Simulation summary

Q: What does r2SCAN+rVV10 give for orthorhombic YMoB4(110) (space group Pbam)?
A: The surface energy is 3.02 J/m².

Q: What does r2SCAN give for cubic ScAu2Sn(110) (space group Fm-3m) (remark: perhaps lowered by a distortion)?
A: The surface energy is 0.79 J/m².

Q: What does r2SCAN+rVV10 give for orthorhombic thionyl fluoride(201) (space group Pmn21)?
A: The surface energy is 0.16 J/m².

Task: estimate the r2SCAN result for trigonal Zn(OH)2·H2O(10-10) (space group P31c).
Answer: surface energy 0.26 J/m²

Q: What does r2SCAN+rVV10 give for tetragonal Cd2SnSiAs4(102) (space group I-4)?
A: The surface energy is 0.74 J/m².

Task: estimate the r2SCAN result for the (001) surface of Ca5Hg6O11 (space group Cmcm) (remark: may be polar).
Answer: surface energy 1.08 J/m²

Task: estimate the r2SCAN result for tetragonal Li2Cu4TaVS8(101) (space group P-42m) (remark: may be polar).
Answer: surface energy 0.59 J/m²

Task: estimate the r2SCAN result for orthorhombic Pr5W10Si10C3(021) (space group Cmmm).
Answer: surface energy 1.84 J/m²

Task: estimate the r2SCAN result for rhombohedral Y7ScO12(21-34) (space group R-3).
Answer: surface energy 1.35 J/m²

Q: What does r2SCAN give for ZrCuSiAs-type LaZnAsO(103) (remark: may be polar)?
A: The surface energy is 0.88 J/m².

Q: What does PBEsol give for the (0001) surface of BaNb3O6 (space group P-62m)?
A: The surface energy is 0.90 J/m².

Q: What does r2SCAN+rVV10 give for the (110) surface of CuBe2BS4 (space group Pmn21)?
A: The surface energy is 0.73 J/m².

Q: What does r2SCAN give for hexagonal Sc4SiB4S(10-14) (space group P-6m2)?
A: The surface energy is 1.56 J/m².

Task: estimate the r2SCAN+rVV10 result for orthorhombic Cd2SbAs(010) (space group Pca21).
Answer: surface energy 0.57 J/m²

Task: estimate the r2SCAN+rVV10 result for the (100) surface of Al5Sb3Te3 (space group Pmm2).
Answer: surface energy 0.63 J/m²

Q: What does r2SCAN give for monoclinic NaTaO2(10-1) (space group P21/m)?
A: The surface energy is 0.88 J/m².

Q: What does r2SCAN give for ThCr2Si2-type PrIr2Si2(105)?
A: The surface energy is 1.73 J/m².

Q: What does r2SCAN give for Ni3Sn-type ZrNi3(0001) (ISPIN = 1)?
A: The surface energy is 2.18 J/m².

Task: estimate the r2SCAN result for monoclinic tungsten trioxide(012) (space group P21/c).
Answer: surface energy 0.54 J/m²

Q: What does r2SCAN give for the (210) surface of Pb3ZnO4 (space group P213)?
A: The surface energy is 0.42 J/m².

Q: What does r2SCAN give for tetragonal Fe8NiPd3(100) (space group P4/mmm)?
A: The surface energy is 2.14 J/m².

Task: estimate the r2SCAN result for the (011) surface of TaReB (space group Ima2).
Answer: surface energy 3.12 J/m²

Q: What does PBEsol give for trigonal FePd2Be15(10-11) (space group P3m1)?
A: The surface energy is 2.35 J/m².

Q: What does r2SCAN+rVV10 give for cubic VTcTe(110) (space group F-43m)?
A: The surface energy is 1.73 J/m².

Q: What does r2SCAN give for orthorhombic BeSiS3(010) (space group Pmna)?
A: The surface energy is 0.35 J/m².

Task: estimate the r2SCAN result for cubic Ca3BeO(210) (space group Pm-3m).
Answer: surface energy 0.84 J/m²

Task: estimate the r2SCAN result for rhombohedral YAu8Sc7S16(10-14) (space group R-3m).
Answer: surface energy 0.93 J/m²

Task: estimate the r2SCAN result for the (21-30) surface of 6H-GaP (space group P63mc).
Answer: surface energy 0.97 J/m²
Experiment gives GaP (zinc-blende, F-43m) a surface energy of 1.9 J/m² ((110) face).

Task: estimate the r2SCAN result for tetragonal Co4PtGa5(001) (space group P4/mmm).
Answer: surface energy 1.40 J/m²

Task: estimate the r2SCAN result for the (12-32) surface of TiTa3CoOs3Sb4 (space group R3m) (no spin) (remark: may be polar).
Answer: surface energy 2.24 J/m²

Q: What does r2SCAN give for alpha-magnesium hydride(101)?
A: The surface energy is 0.68 J/m².

Q: What does r2SCAN give for tetragonal CuAlGeSiAs4(101) (space group I-4) (remark: may be polar)?
A: The surface energy is 0.91 J/m².